Computed values

tetragonal Ti3RuZn2 (101) surface (P4/mmm), t_film = 8.8 Å | MACE-MPA-0 (machine-learned potential) | specific surface energy: 1.99 J/m^2
orthorhombic CoNi2 (001) surface (Immm), t_film = 7.3 Å | MACE-MPA-0 (machine-learned potential) | specific surface energy: 2.64 J/m^2
orthorhombic RbAu2PSe4 (001) surface (I222), t_film = 13.1 Å | HISS (remark: doubtful: it includes the strain energy of another functional's geometry) | specific surface energy: 0.11 J/m^2
cubic TiNiCuAl (110) surface (F-43m), t_film = 8.3 Å | r²SCAN+rVV10 (remark: doubtful: it includes the strain energy of another functional's geometry) | specific surface energy: 2.27 J/m^2
CdZnSe2 (Pmn21), (100) surface, 4.1 Å film | PET-OMAD-S (machine-learned potential) | specific surface energy: 0.28 J/m^2
double perovskite Ca2CoTeO6 (010) surface, t_film = 5.6 Å | hybrid DFT (HSE06) | specific surface energy: 1.39 J/m^2
trigonal CdBiSb (11-20) surface (P3m1), t_film = 8.5 Å | DFT (LDA) (remark: doubtful: it includes the strain energy of another functional's geometry) | specific surface energy: 0.54 J/m^2
monoclinic Sc3Hf2N4 (001) surface (C2/m), t_film = 13.4 Å | DFT (PBEsol) | specific surface energy: 2.22 J/m^2
trigonal GaAl3P2As2 (11-20) surface (P3m1), t_film = 9.8 Å | DFT (r2SCAN) | specific surface energy: 0.81 J/m^2
monoclinic HfTi4MoN6 (100) surface (C2/m), t_film = 13.6 Å | DFT (r2SCAN) | specific surface energy: 2.63 J/m^2
trigonal Co4NiCu (11-20) surface (P3m1), t_film = 7.4 Å | hybrid DFT (HSE06) (remark: doubtful: it includes the strain energy of another functional's geometry) | specific surface energy: 1.58 J/m^2
orthorhombic CaCuIn2 (010) surface (Cmcm), t_film = 5.3 Å | DFT (PBEsol) | specific surface energy: 0.78 J/m^2